DD-RSH-CAM with spin-orbit coupling predicts that MgSe in Pm-3n has a calculated DD-RSH-CAM minimum direct gap minus fundamental gap of 0.00 eV. r²SCAN gives the (102) surface of SnGe in Pmma an electron work function of 4.39 eV. r²SCAN predicts that magnesium tantalum oxide (MgTaO3) in P-1, #2 has a cell volume per atom of 11.1 A^3/atom. r²SCAN gives Fe4MnSiB2 in I4/mcm, #140 a crystallographic density Dx of 6.90 g/cc, a signed distance to the hull of all other phases (positive above) of 31 meV/atom, an E_coh of 5.15 eV/atom and a density of states at the Fermi level of 0.49 per eV per atom.